Simulation summary

DFT-r2SCAN predicts that diffusion of the pair of substitutional Ag and a vacancy on Al sites along the Σ5 (310)[001] symmetric tilt grain boundary in CsCl-type IrAl (remark: not checked against measurements) has a migration barrier (along [001]) of 1.26 eV. DFT-r2SCAN predicts that interstitial H near the interface of amorphous HfO2 on amorphous In2O3 (3.4 Å into the amorphous HfO2 from interface 1, bonded to 1 O at charge +1, bonded to 2 Hf at charge -1, Fermi level at the VBM of amorphous In2O3, against H2 molecules) (remark: one site in one model; not converged with the cell's size; its depth differs with its charge; not checked against measurements) has a formation energy (charge -1) of 3.12 eV.